DFT results

formula & symmetry & method & result \\
\hline
LiTe₃Th₂ & P3̄m1 & r2SCAN+rVV10 & mass density 7.81 g cm⁻³; energy relative to the most stable decomposition products 40 meV/atom; atomization energy per atom 4.91 eV per atom; density of states at the Fermi energy 0.41 per eV per atom \\
H₆OsZn₂ & R3̄ & r2SCAN & calculated VBM–CBM gap 3.52 eV \\
CaP₂Rh₂ & I4/mmm & r2SCAN & mass density 6.57 g cm⁻³; energy relative to the most stable decomposition products 33 meV/atom; atomization energy per atom 5.01 eV per atom; density of states at the Fermi energy 0.62 per eV per atom \\
LaIr & Pm-3m & PBE & mass density 11.82 g cm⁻³; atomization energy per atom 6.34 eV per atom; density of states at the Fermi energy 0.50 per eV per atom \\